| crystal | symmetry | case | theory | remark | result |
|---|---|---|---|---|---|
| gas-phase reaction of IrCl(CO)₂ with HCl giving the oxidative-addition product IrHCl₂(CO)₂ | - | - | r2SCAN-D4//ωB97X-D3(BJ) | the same calculation in ωB97M-V missed its lab check on transition metals' reaction enthalpies | reaction enthalpy at 298 K -99.9 kJ/mol |
| H₂S adsorbed on unpassivated 4H-SiC(11-20) | - | molecular adsorption, coverage 0.93 nm⁻² | rev-vdW-DF2//r2SCAN+rVV10 | the same calculation in r2SCAN+rVV10 missed its lab check; at best metastable, as a reacted form is lower in r2SCAN+rVV10 | adsorption energy (negative if bound) -1.12 eV |
| cubic metallic rhodium | Fm-3m | under (110)[001] shear, all other stress components relaxed | r²SCAN | run without spin, though a magnetic state lies lower at the highest stress; past the first instability in r2SCAN | strain normal to the plane (at 14% shear strain) 0.8 %; strain normal to the plane (at 17.5% shear strain) 1.2 %; strain normal to the plane (at 21% shear strain) 1.6 %; strain normal to the plane (at 24.5% shear strain) 2.0 %; strain normal to the plane (at 28% shear strain) 2.2 %; strain normal to the plane (at 29.8% shear strain) 2.2 % |
| gas-phase reaction TaF5 → TaF4 + F | - | - | a collision-limit estimate on ωB97M-V//PBE0-D3(BJ) | not checked against measurements | log10 of an upper bound on the high-pressure rate constant in s⁻¹ (200 °C) -45.5; log10 of an upper bound on the high-pressure rate constant in s⁻¹ (300 °C) -34.5; log10 of an upper bound on the high-pressure rate constant in s⁻¹ (400 °C) -26.7 |
| C on O's site with added F near the interface of amorphous SiO₂ on amorphous InGaZnO₄ (model 2) | - | within non-crystalline InGaZnO₄, 4.0 Å from interface no. 1 | HSE06 | one site in one model; includes a wider rearrangement of the stack; an unsure charge correction; not checked against measurements | binding energy (positive if bound) relative to a free F atom (charge +3 before and after) 6.94 eV; binding energy (positive if bound) relative to a free F atom (Fermi level at the VBM of amorphous InGaZnO4) 2.41 eV; binding energy (positive if bound) relative to a free F atom (Fermi level at mid-gap of amorphous InGaZnO4) 3.72 eV; binding energy (positive if bound) relative to a free F atom (Fermi level at the CBM of amorphous InGaZnO4) 5.35 eV |
| silicon | - | As at a substitutional site (As_Si), defect charge +1, concentration 1e20 cm⁻³, carrier-phonon scattering not included | r2SCAN + T-matrix and Boltzmann transport | this method missed its lab check on dopants that give free carriers | lattice thermal conductivity at 300 K (free paths limited by boundaries to 20 nm) 14.5 W/(m K); lattice thermal conductivity at 300 K (free paths limited by boundaries to 100 nm) 30.2 W/(m K); lattice thermal conductivity at 300 K (free paths limited by boundaries to 1000 nm) 51.8 W/(m K) |
| Ga dangling bond (backed by three As) with added H near the interface of Al2O3 on In0.5Ga0.5As(110) | - | interface 2: lower (110) face of In₀.₅Ga₀.₅As abutting Al₂O₃, 0.8 Å into In₀.₅Ga₀.₅As | r²SCAN | one site in one model; a lower structure may be missing; not checked against measurements | passivation reaction energy (negative if exothermic) exchanging atoms with H2 molecules (Fermi level at mid-gap of In0.5Ga0.5As) 0.06 eV |
| (110) surface of molybdenum with a 2×1 superstructure of oxygen in threefold hollows at half-monolayer coverage | - | N atom (bonded to C and N, and to Mo of the surface) of intact adsorbed 1,2,4-triazole, 0.89 nm⁻² coverage | RPBE ΔSCF on r2SCAN+rVV10 geometries | not checked against measurements | core-level N 1s binding-energy shift (relative to N bonded to C and N in gaseous triazole, after adding the adsorbate-free surface's work function) -0.58 eV |
| isolated neutral Rb–Mo diatomic system | - | most stable electronic state found within the spin-unrestricted approach | scalar-relativistic r2SCAN | - | net number of unpaired spins (0.8 Å apart) 1; net number of unpaired spins (0.9 Å apart) 1; net number of unpaired spins (1 Å apart) 3; net number of unpaired spins (1.1 Å apart) 3; net number of unpaired spins (1.2 Å apart) 3; net number of unpaired spins (1.3 Å apart) 3 |
| hexagonal boron nitride | - | complex of a missing B atom and a H interstitial (V_B–Hᵢ), C_2v-symmetric defect with net charge -1, using the measured cell parameters | RPBE | - | bond length H-N (at the defect) 1.027 Å; distance H···N (to the nearest acceptor that the defect's H faces) 1.832 Å |
| α-cristobalite SiO2(101) with 4.9 single silanols per nm² | - | reaction O-Si(nPr)Cl2* + H2O + H2O → O-Si(nPr)Cl(OH)* + HCl + H2O (co-reactant's ligand exchange; following O-H* + Si(nPr)Cl3 → O-Si(nPr)Cl2* + HCl; the grafted Si is bonded to one O of the surface), 1.63 nm² cell | r2SCAN+rVV10 | - | zero-point correction to the activation barrier (from the adsorbed state) -0.05 eV; zero-point correction to the transition-state energy (relative to the separated reactants) 0.20 eV; zero-point correction to the co-adsorption energy of both molecules before reaction 0.24 eV; zero-point correction to the reaction energy (from the separated reactants to the separated products) -0.04 eV |
| a-GaZnO (Ga:Zn = 1:5) | - | Zn atom (bonded to 4 O at 1.89 to 2.01 Å), quenched structure 1, no defects | LAK on r2SCAN geometries | such values missed their lab check; a learned potential made the glass | quadrupole coupling C_Q of ⁶⁷Zn -16.4 MHz |